crystal	symmetry	system	theory	result
half-Heusler ScPdSb	F-43m	neutral Pd-on-Sc antisite, 24-atom cell, from the pure elements	PET-OMAD-S (machine-learned potential)	formation energy E_f 3.1 eV
Al₄CuAu	I422	(100) surface plane, d_slab = 6.2 Å	PET-OMAD-S (machine-learned potential)	E_surf 1.2 J m-2